| compound | space group | system | functional | result |
|---|---|---|---|---|
| Ga2S2Te | I4_1md | - | SG4 | energy of formation -0.53 eV per atom |
| Mo4Al3 | I4/mmm | Ga_Al center (next to 8 Al and 6 Mo), site fraction 1/15 | r2SCAN | substitution energy 0.30 eV |
| TaSn2PtSe8 | P3m1 | P_Se center (site 5 of 8), site fraction 1/32 | r²SCAN+rVV10 | density of states within about 0.4 eV of the Fermi level 0.247 states/eV per atom |
| Hf4Se7Te | P3m1 | Sb_Se center (site 6 of 7), site fraction 1/21 | rVV10 | substitution energy 2.53 eV |